rev-vdW-DF2 run on MoF adsorbed on Mo(110) with an F precoverage of 10.7 nm⁻², periodic surface cell of 1.12 square nanometres (remark: the layer rearranges into a higher form than its reference, and a lower one may exist; the layer has a lower arrangement that the search missed) finished: total net Bader charge summed over the adsorbate atoms = 0.02 e, work function shift upon adsorption = 0.61 eV, ω_max of the adsorbate (harmonic) = 627 cm-1
PBEsol + non-self-consistent spin-orbit coupling on rescaled r²SCAN geometries run on MoP in P-6m2, #187, suspended (10-10)-oriented film, 1.12 nm in thickness,, 8-atomic-layer slab with inequivalent surfaces, ordered N overlayer adsorbed on the P-terminated top at a coverage of 9.7 atoms nm⁻², current in the [0001] direction at 300 K (remark: not checked against measurements) finished: width-normalized ballistic conductance at ΔE_F = -0.2 eV = 10.5 G₀/nm, width-normalized ballistic conductance at ΔE_F = -0.1 eV = 10.5 G₀/nm, width-normalized ballistic conductance at ΔE_F = +0.1 eV = 9.38 G₀/nm, width-normalized ballistic conductance at ΔE_F = +0.2 eV = 8.95 G₀/nm
harmonic transition-state theory on r²SCAN+rVV10//rev-vdW-DF2 run on conversion of surface-bound Al(CH3)3 and RhF6 into surface-bound Al(CH3)3F and RhF5 on Rh(111) (remark: the same calculation in rev-vdW-DF2 missed its lab check on barriers; the energy of spin polarization is rev-vdW-DF2's; a lower minimum lies just before the saddle; only an estimate, as no saddle converged; the slab's lower magnetic state isn't used; further bonds break past the saddle) finished: log10 of the forward rate coefficient in s⁻¹ per surface site at 200 °C, for unit coverages of the reactants = 13.0, log10 of the forward rate coefficient in s⁻¹ per surface site at 300 °C, for unit coverages of the reactants = 13.1, log10 of the forward rate coefficient in s⁻¹ per surface site at 400 °C, for unit coverages of the reactants = 13.1
r²SCAN+rVV10 run on wurtzite GaN with Li on 4.17% of the cation sites and P on 4.17% of the cation sites, stress-free, one quasi-random Ga44Li2P2N48 cell finished: mean Z* of Ga normal to the c axis = 2.65 e, mean c-axis Born effective charge of Ga = 2.78 e, mean Z* of Li normal to the c axis = 0.94 e, mean c-axis Born effective charge of Li = 1.02 e, mean Z* of P normal to the c axis = 3.52 e, mean c-axis Born effective charge of P = 3.52 e
r²SCAN-D4/SMD//B3LYP-D4 run on the aqueous reaction HF + Si(OH)2(NHSiH3)(CH2SiH3) → SiH3(NH2) + SiF(OH)2(CH2SiH3), undissociated molecules at 1 mol/L in pure water, no explicit solvent (remark: checked against only a few measurements; the continuum hydrates HF too weakly) finished: Gibbs free energy change for the reaction at 25 °C = -81.1 kJ/mol
harmonic transition-state theory on RPBE//rev-vdW-DF2 run on Ru(PF3)3* fragmentation step giving Ru(PF3)2* + PF3* on an Ru(0001) slab (remark: an earlier saddle may be higher) finished: log10 of the rate constant of the forward reaction in s⁻¹ at 200 °C = 6.5, log10 of the rate constant of the forward reaction in s⁻¹ at 300 °C = 7.5, log10 of the rate constant of the forward reaction in s⁻¹ at 400 °C = 8.3, log10 of the reverse rate constant in s⁻¹ at 300 °C, per site at unit coverages = 7.6
r2SCAN run on amorphous phase of InGaZnO4 (270 K/ps quench), O atom (bonded to 1 In, 1 Ga and 1 Zn; 3.19 Å from the defect) at interstitial H (charge +1; as a hydroxyl; nearest metals Zn at 2.6 Å, In at 2.6 Å, In at 2.7 Å, Ga at 3.4 Å and Ga at 3.4 Å) (remark: such values missed their lab check; a learned potential made the glass) finished: C_Q (e²qQ/h) of ¹⁷O = 4.96 MHz, EFG tensor asymmetry = 0.47
HSE06 on r²SCAN+rVV10 geometries run on slab model of the monoclinic ZrO2 (010) surface (P21/c, free-standing, 6 cation layers), without adsorbed species (remark: not checked against measurements; the k-mesh can miss a band edge) finished: electron affinity (EA) based on the bulk conduction band edge, averaged over the top and bottom surfaces = 3.61 eV
ωB97M-V//r²SCAN+rVV10 run on acetylacetone (enol) adsorbed on amorphous SiO2 with 2.1 OSiMe3 and 2.1 OH per nm², coverage 0.69 per nm², reacted: C6H11O2 (with CH3 from the surface, on Si) (remark: not checked against measurements; one small patch, and a learned potential made the glass; the surface is metastable, as it has a lower form; other products may be lower) finished: reactive adsorption energy from the gas (negative if exothermic) = -1.31 eV
r2SCAN run on amorphous indium gallium zinc oxide with an atomic ratio of In:Ga:Zn = 1:3:6, Ga atom (bonded to 4 O; 3.13 Å from the defect) at interstitial H (charge -1; as H on metal; nearest metals Ga at 1.6 Å, In at 2.4 Å, Zn at 2.9 Å, Ga at 2.9 Å and Ga at 3.0 Å) (remark: not checked against measurements; a learned potential made the glass; usually not the lowest form at this charge; without the cell's charged background, about 0.2 eV higher per unit of positive charge; with the core hole its sign may differ) finished: Ga 1s BE shift (initial state only) vs. mean Ga BE of the defect-free film = 0.33 eV, initial-state ΔBE(Ga 1s) vs. the same atom without the defect = 0.04 eV
r²SCAN + one-dimensional multiphonon theory with HSE06 coupling run on zincite (ZnO), N_O, spin-polarized, total moment 2 μB at charge state +1 and 1 μB at charge state 0 (remark: one charge is never the lowest (negative U); one charge would lose its carrier to a band; near or past the s-wave limit, so it only shows fast capture; such values missed their lab check badly, and real capture can be far faster) finished: direct multiphonon hole capture cross-section at room temperature, charge state 0 = 3.8e-17 cm²
TASK on r²SCAN geometries run on InP (space group F-43m) doped with 3.1×10²⁰ cm⁻³ Se occupying 1.56% of the P sublattice, regular array of uncharged dopant atoms, r2SCAN+rVV10-optimized cell of the undoped host, spin-orbit effects omitted (remark: not checked against measurements) finished: doping-induced valence band edge shift (aligned at the host cores) = -0.028 eV, unfolded spectral weight of the valence band maximum = 99 %, Se contribution to the valence band maximum = 0.6 %, ΔE_C on doping (host-core aligned) = -0.059 eV, remaining spectral weight at the bottom of the conduction band = 97 %, projection of the CBM state onto Se = 1.2 %